At the PBEsol+D3(BJ) level, orthorhombic CH2ClI in Pna21 (2 GPa) shows an electron band mass of 1.21 m_e.
According to PBE+U, triclinic TlFeSi3O8 in P-1 has a formation energy per atom of -2.7 eV atom⁻¹.
At the HSE06 level, tetragonal Ti2TaNbNi2Ga10 in I4/mmm (cell parameters taken from Ti2TaNbNi2Al10) shows a theoretical band gap Eg of 0.0 eV.
At the PBEsol level, Ti6CuP2 in P-62m shows a volume per atom of 15 Å³/atom.
At the r2SCAN level, tetragonal TaNbPd in P4/nmm (under biaxial strain of -3% in the (001) plane) shows a strain along the (001) plane normal of 3.628 %.
According to r2SCAN, tetragonal TiCoCu in I4mm (7.5 GPa) has a magnetic moment of 0.2 Bohr magnetons per atom.
At the r2SCAN level, rhombohedral La2YAlO6 in R-3 shows a volume per atom of 13 Å³/atom.
At the LDA (VWN) level, orthorhombic Co6RhNi in Pmm2 shows a mean density of states in a window of roughly ±0.2 eV centred on EF of 1.061 states/eV per atom, a near-EF spin polarization of -42.35 % and a maximum local spin moment of 1.718 μ_B.